First-principles data

Task: estimate the revTPSS result for NbMo2 [I4/mmm].
Answer: lowest zone-center optical phonon frequency (negative if imaginary) 202.2 cm-1

Task: estimate the LDA result for AgAuNi4Sn4 [Pm].
Answer: average DOS within approximately ±0.2 eV of the Fermi level 0.357 states/eV per atom

Task: estimate the MACE-MPA-0 (machine-learned potential) result for FePtNiGa [No. 216] (remark: without LO-TO splitting).
Answer: maximum zone-center phonon frequency (no LO-TO splitting) 178 cm-1

Q: What does PET-OMAD-S (machine-learned potential) give for dhcp aluminum (at 1.5 GPa)?
A: The lowest zone-center optical phonon frequency (negative if imaginary) is 96.99 cm-1.